cubic Y2O3 in Ia-3, vacancy of O next to interstitial H, charge +1, atom: Y with 5 O at 2.19 to 2.30 Å and 1 H at 2.38 Å, 2.4 Å from the defect
functional: PBEsol ΔSCF on r2SCAN geometries
remark: such values missed their lab check, which had only other elements; the H fills the vacancy
Y 3d XPS chemical shift vs. the equivalent site in the defect-free crystal: 0.39 eV
Y 3d core-level binding energy shift relative to the average over Y sites in the perfect crystal: 0.37 eV

elementary step SiCl$_4$* → SiCl$_3$* + Cl* on CoSi$_2$(111) (Si termination) with N,N'-diisopropylacetamidinate pre-adsorbed at 1.3 per nm², 1.49 nm² cell, iPr-amd: N,N'-diisopropylacetamidinate
functional: harmonic transition-state theory on optB88-vdW//rev-vdW-DF2
remark: the same calculation in rev-vdW-DF2 missed its lab check on clean surfaces' barriers; the saddle is mainly another motion than the bond's breaking; may be too fast, as any rise to the separated fragments isn't counted
200 °C forward rate constant, log10(k/s⁻¹): 1.8
300 °C forward rate constant, log10(k/s⁻¹): 3.7
400 °C forward rate constant, log10(k/s⁻¹): 4.9
log10 of the reactive uptake coefficient at 300 °C, excluding site blocking by the layer: -6.9

SiH3N(C(CH3)(NCH(CH3)2))(CH(CH3)2) adsorbed on Ni/Si-terminated NiSi(010) (axes b < a < c)
functional: rev-vdW-DF2
remark: a lower, chelated state may have been missed
ΔZPE_ads: -0.02 eV
q$_{Bader}$(ads): -1.13 e
change in work function due to adsorption of one adsorbate per 1.73 nm²: -0.76 eV
highest-frequency harmonic mode of the adsorbate: 3033 cm⁻¹

S-substituted amorphous InGaZnO$_4$ (7.7 O/nm² replaced, initially bare surface), reaction O(surface) + H2S(g) → S(surface) + H2O(g), periodic surface cell, 1.16 nm² in area
functional: RPBE//r2SCAN+rVV10
remark: not checked against measurements; a rebuilt layer, which a real surface needn't reach; one patch of a glass that a learned potential made; the slab may be too thin
mean reaction energy between zero coverage and this coverage: -0.96 eV
avg. reaction energy, initial coverage 6.0 nm⁻², final coverage as stated: -0.89 eV